HSE06@PBE run on Bi1 Sb1 Te3, isolated sheet, double layer, interlayer rotation 180°, Te at the Bi top site finished: calculated band gap = 0.77 eV
EAM (force field) run on TiWAl2Co2 (P-4m2), 2 + 2 superlattice finished: shear modulus (Hill average) = 51.78 GPa, Young's modulus (Hill average) = 139.1 GPa